First-principles data

When Si(CH₃)₂* → SiCH₃* + CH₃* on Al-terminated θ-CuAl₂(001) is calculated with rev-vdW-DF2 (remark: this method missed its lab check), the activation barrier from the adsorbed reactant is 0.96 eV.
When Ti(NH)Cl₂* → Ti(HCl)NCl* on N/Ti-terminated TiN(100) is calculated with rev-vdW-DF2 (remark: this method missed its lab check), the activation barrier from the adsorbed reactant is 3.01 eV.
When the reaction SiI* → I* + Si* on Ni/Si-terminated NiSi(010) (axes b < a < c) is calculated with rev-vdW-DF2 (remark: this method missed its lab check; the saddle is mainly another motion than the bond's breaking), the activation barrier from the adsorbed reactant is 0.30 eV.
We ran RPBE//rev-vdW-DF2 on the reaction CH3OH* → CH3O* + H* on Ir(111) precovered with 13.6 F per nm² (1.03 nm² cell) and found that its activation barrier from the adsorbed reactant is 1.77 eV, its reverse activation barrier from the separately adsorbed products is 0.51 eV and its energy of the transition state less that on the clean surface, both relative to the gas is 0.10 eV.
When the reaction iPr-amd* → CH3CH(CH3)NC(CH3)NC(CH3)CH3* + H* on Cu(111) (iPr-amd: N,N'-diisopropylacetamidinate) is calculated with rev-vdW-DF2 (remark: this method missed its lab check), the activation barrier from the adsorbed reactant is 1.07 eV.
We ran r2SCAN+rVV10//rev-vdW-DF2 on the reaction Rh(cod)(Cp)* → Rh(cod)* + (Cp)* on Rh(111) precovered with 5.1 H per nm² (1.57 nm² cell, cod: 1,5-cyclooctadiene) (remark: the same calculation in rev-vdW-DF2 missed its lab check on clean surfaces' barriers; the path may rise further; only an estimate, as no saddle converged; the slab's lower magnetic state isn't used) and found that its activation barrier from the adsorbed reactant is 0.56 eV.
We ran rev-vdW-DF2 on the reaction Al(CH3CH(CH2)CH3)(CH2CHCH2)* → Al(CH3CH(CH2)CH3)* + CH2CHCH2* on Al/Co-terminated CoAl(110) (remark: this method missed its lab check) and found that its activation barrier from the adsorbed reactant is 0.18 eV.
When the dissociation of adsorbed SiI₃ into adsorbed SiI₂ and I on Mo(110) is calculated with optB88-vdW//rev-vdW-DF2 (remark: the same calculation in rev-vdW-DF2 missed its lab check; a reactant or product has no intact minimum; further bonds break past the saddle), the activation barrier from the adsorbed reactant is 0.00 eV.